Simulation summary

α-quartz SiO2(0001) with 9.7 geminal silanols per nm², etch step (*O)SiCl3 + HCl(g) → *OH + SiCl4(g) (HCl breaking the last Si-O back bond; once the site has reacted with 1 HCl), 1.44 nm² cell by r2SCAN+rVV10 → highest occupied level of the slab (after the step, with any gaseous product gone, relative to vacuum) -8.12 eV, lowest unoccupied level of the slab (after the step, with any gaseous product gone, relative to vacuum) -1.89 eV, change in the cell's outward dipole (after the step, with any gaseous product gone, from the surface before the step) -0.12 e Å
F/Si(100)-(2×1) with F-Si-Si-F dimers, etch step (*Si)2(*SiF)SiF → the surface without it + SiF2(g) (SiF2 leaving, with its neighbour's F; biaxially strained by -2%), periodic slab with a lateral area of 1.14 nm² by r2SCAN+rVV10 (remark: for the first to leave a perfect terrace; its k-points omit Γ, so the gap may be too wide) → highest occupied level of the slab (after the step, with any gaseous product gone, relative to vacuum) -6.33 eV, lowest unoccupied level of the slab (after the step, with any gaseous product gone, relative to vacuum) -5.44 eV